Computed values

unsupported 8-cation-layer Hf0.5Zr0.5O2 (100) slab cleaved from the tetragonal P42/nmc phase, indexed with a = 3.6 Å, b = 3.6 Å, c = 5.2 Å, alternating Hf/Zr layers, coverage of 3 HCl per 37 Å² surface cell on each side by one-shot HSE06 on r2SCAN+rVV10 orbitals and geometries (remark: this method missed its lab check; some molecules are loosely bound and turn easily; sensitive to the arrangement of H; the k-mesh can miss a band edge) → bulk-referenced ionization potential (average of the two surfaces) 9.20 eV
unsupported (210) nanosheet comprising 8 cationic layers of antipolar Pbca-HfO2, hkl in the 10.0 × 5.2 × 5.0 Å cell setting, 3 H2O/73 Å² adsorbed on each face by r2SCAN+rVV10 (remark: not checked against measurements; sensitive to the arrangement of H; the k-mesh can miss a band edge) → mean ionization potential (IP) of the top and bottom surfaces 6.30 eV, mean electron affinity of the two faces 1.79 eV, calculated VBM–CBM gap (counting any surface states) 4.51 eV